Simulation summary

TiO2:Ce (rutile, 1 Ce_Ti in 16 f.u.), stress-free, space group Cm, the ideal rutile cell's axes a ≤ b / PBEsol on r2SCAN+rVV10 geometries (remark: not checked against measurements; the rutile cell can't hold a distortion that may lower it) / avg. Ti Born effective charge (BEC, aa component) 6.12 e / mean Born effective charge Z*_bb of Ti 6.12 e / mean cc component of the Born effective charge tensor of Ti 7.50 e / avg. Ce Born effective charge (BEC, aa component) 5.64 e / mean Born effective charge Z*_bb of Ce 5.72 e / mean cc component of the Born effective charge tensor of Ce 6.96 e
rutile cell of 16 TiO2 formula units with substitution of 1 Lu for Ti and 1 F for O, lowest-energy configuration in the search, zero-stress geometry, symmetry Cm, a ≤ b along the parent rutile axes / PBEsol on r2SCAN+rVV10 geometries (remark: not checked against measurements; the rutile cell can't hold a distortion that may lower it) / avg. Ti Born effective charge (BEC, aa component) 6.03 e / mean Born effective charge Z*_bb of Ti 6.03 e / mean cc component of the Born effective charge tensor of Ti 7.40 e / avg. Lu Born effective charge (BEC, aa component) 4.38 e / mean Born effective charge Z*_bb of Lu 4.38 e / mean cc component of the Born effective charge tensor of Lu 4.84 e